Simulation summary

ZnAs2 (space group P43212), (100) surface, 8.0 Å film by HSE06 => E_vac − E_CBM 4.08 eV
MoNi5 (space group P-62m) by PET-OMat-S (machine-learned potential) => GH 80.32 GPa, Hill-averaged Young's modulus 214.4 GPa, stiffness matrix element C11 341.4 GPa, stiffness matrix element C12 178.6 GPa, stiffness matrix element C13 130.8 GPa, stiffness matrix element C33 377.6 GPa
RhIr (space group Pmmn) by LDA (VWN) (remark: doubtful) => Fermi-surface average of vF 4.562 10⁵ m/s
Cu₂Ag₅ (space group C2/m), (1 0 0) surface, thickness t = 4.7 Å by PBEsol => average DOS within approximately ±0.2 eV of the Fermi level 0.290 states/eV per atom
Ga₂SeS (space group R3m), two-dimensional crystal, 2 ML by r2SCAN (remark: doubtful) => IP 5.72 eV
Co₅Zr₄Sc (space group P4/mmm), (1 1 0) surface, thickness t = 8.9 Å by MACE-MPA-0 (machine-learned potential) => γ_surf 1.50 J/m^2
ZnCd₄Te₅ (space group I4̄), Zn(Cd)⁰ center, supercell of 30 atoms by PBEsol => mean outward displacement of first-shell atoms from the defect site -0.146 Å, largest displacement of a host atom 0.151 Å
3R delafossite CuYO₂, (101̄0) surface, thickness t = 5.1 Å by r2SCAN (remark: doubtful) => work function 4.08 eV